r²SCAN molecular dynamics run on Si(111), with one H on each top Si atom, after 5.2 exchanges per nm² of H for Cl, one impact of a neutral 25 eV Ar atom, incident along the normal, on a line that passes 1.16 Å from Cl 2.0 Å above the top and 1.16 Å from Si 0.1 Å below the top, slab at 0 K, depths below the host's highest atom, negative above it (remark: one trajectory, not a mean) finished: projectile's kinetic energy 34.8 fs into the simulation = 12.17 eV, projectile's kinetic energy 43.3 fs into the simulation = 11.12 eV, projectile's kinetic energy 79.4 fs into the simulation = 4.24 eV, projectile's kinetic energy 141 fs into the simulation = 1.18 eV, projectile's kinetic energy 231.5 fs into the simulation = 1.93 eV, projectile's kinetic energy 293.9 fs into the simulation = 2.03 eV
r²SCAN molecular dynamics run on amorphous SiO₂ with 1.4 free OH groups per nm², one impact of a neutral 5 eV F atom, incidence ⊥ surface, O 0.34 Å off the incident axis at depth 0.6 Å, Si 1.46 Å off it at depth 1.2 Å, slab T = 0 K, depth from the top host atom (+ below, − above) (remark: the total energy wasn't well conserved; one trajectory, not a mean; a learned potential made the glass) finished: projectile's kinetic energy 1.3 fs into the simulation = 5.07 eV, projectile's kinetic energy 10 fs into the simulation = 5.26 eV, projectile's kinetic energy 18.7 fs into the simulation = 4.34 eV, projectile's kinetic energy 24.5 fs into the simulation = 1.27 eV, projectile's kinetic energy 41.7 fs into the simulation = 0.47 eV, projectile's kinetic energy 59.7 fs into the simulation = 0.97 eV
r²SCAN molecular dynamics run on fluorinated monoclinic HfO2(-111), with 18.3 F per nm², after adding 6.1 HF per nm², one impact of a neutral 50 eV Ar atom, incident along the normal, on a line that passes 1.12 Å from H 2.2 Å below the top and 0.58 Å from O 2.9 Å below the top, slab at 0 K, depths below the host's highest atom, negative above it (remark: the total energy wasn't well conserved; one trajectory, not a mean) finished: projectile's kinetic energy 0.8 fs into the simulation = 50.01 eV, projectile's kinetic energy 5 fs into the simulation = 49.99 eV, projectile's kinetic energy 9.2 fs into the simulation = 49.94 eV, projectile's kinetic energy 13.4 fs into the simulation = 49.93 eV, projectile's kinetic energy 17.6 fs into the simulation = 49.96 eV, projectile's kinetic energy 21.8 fs into the simulation = 49.86 eV
r²SCAN molecular dynamics run on rearranged amorphous Si₃N₄ with F and NH, one impact of a neutral 15 eV Ar atom, normally incident, offset 0.1 Å from the centre of the widest interatomic gap at the top, straight-line path 0.24 Å from the H 1.7 Å below the top and 0.37 Å from the N 2.5 Å below the top, Ts = 0 K, at maximum projectile force (remark: the total energy wasn't well conserved; one trajectory, not a mean; a learned potential made the glass) finished: kinetic energy E_kin of the bombarding particle = 6.09 eV